Computed values

compound; case; method; remark; onset energy of the oxygen K-edge NEXAFS spectrum at the 0.25 Mb level [eV]; centre of gravity of the oxygen K-edge X-ray absorption spectrum over 528–548 eV [eV]; 1st peak energy in O K-XANES (of 3 peaks) [eV]; energy position of oxygen K-edge XANES peak 2 of 3 [eV]; energy of the 3rd of 3 peaks in the O K-edge XAS spectrum [eV]
low-density a-InGaZnO4 (ρ = 4.75 g/cm³); "O atom (of a hydroxyl; neighbours Zn at 2.12 Å (which has 4 O), Zn at 2.13 Å (4 O), In at 2.21 Å (6 O); H at 0.996 Å; 1.0 Å from the defect) at interstitial H (charge +1; as a hydroxyl; nearest metals Zn at 2.5 Å, In at 2.6 Å, Zn at 2.6 Å, In at 2.8 Å and In at 3.0 Å), smeared by 1 eV, energy axis anchored to the peak position measured for ZnO"; r2SCAN with half a core hole; "such values missed their lab check; a learned potential made the glass"; 533.02; 539.81; 533.8; 537.4; 541.3